First-principles data

low-density amorphous InGaZnO<sub>4</sub> (5.53 g/cm³), O atom (neighbours Ga at 1.85 Å (which has 4 O), In at 2.08 Å (5 O), In at 2.09 Å (5 O)), quenched sample no. 3, free of defects
functional: HSE06 ΔSCF on r2SCAN geometries
remark: not checked against measurements; a learned potential made the glass
core-level O 1s binding-energy shift (relative to its element's mean in the defect-free film): 0.05 eV